Nb grain-boundary diffusion in the (101̄2)[12̄10] symmetric tilt GB of HCP Ru by DFT-r2SCAN (remark: this method missed its lab check) => Q along [12̄10] (formation + migration) 3.89 eV, Q along [101̄1̄] (formation + migration) 4.51 eV, minimum activation energy over directions, referenced to bulk diffusion -1.17 eV, activation energy in the easiest direction minus the bulk value, plus the segregation energy -1.75 eV
Cl diffusion along the Σ3 (110) twist grain boundary in bcc Mo by RPBE (remark: the same calculation in r2SCAN missed its lab check) => Q along [11̄2] (formation + migration) 2.56 eV, Q along [11̄1̄] (formation + migration) 2.58 eV, minimum activation energy over directions, referenced to bulk diffusion -0.43 eV, activation energy in the easiest direction minus the bulk value, plus the segregation energy -0.96 eV
Ti diffusion along the Σ3(112)[11̄0] symmetric tilt GB in fcc Cu by DFT-r2SCAN (remark: this method missed its lab check) => Q along [11̄0] (formation + migration) 1.32 eV, Q along [111̄] (formation + migration) 1.75 eV, minimum activation energy over directions, referenced to bulk diffusion -0.55 eV, activation energy in the easiest direction minus the bulk value, plus the segregation energy -0.74 eV